Calculated properties

At the r²SCAN with spin–orbit coupling level, CaMn2AsN (Cmcm) shows a magnetic anisotropy constant of 0.47 MJ/m³ and a magnetic anisotropy energy of 0.12 meV per magnetic atom.
At the r²SCAN with spin–orbit coupling level, Sc₆MnP₂ (P6̄2m, hexagonal) shows a magnetic anisotropy constant of -0.027 MJ/m³ and a magnetic anisotropy energy of -0.030 meV per magnetic atom.
According to r²SCAN with spin–orbit coupling, FeCo₂RhN (P4/mmm, tetragonal) has a magnetic anisotropy constant of 0.84 MJ/m³, a magnetic anisotropy energy of 0.095 meV per magnetic atom, a magnetic anisotropy field of 1.3 T, a magnetic hardness parameter of 0.64 and a bound on the energy product of 512 kJ/m³.
At the r²SCAN with spin–orbit coupling level, Mn₂NiPd₈ (C2/m, monoclinic) shows a magnetic anisotropy constant of 0.091 MJ/m³ and a magnetic anisotropy energy of 0.031 meV per magnetic atom.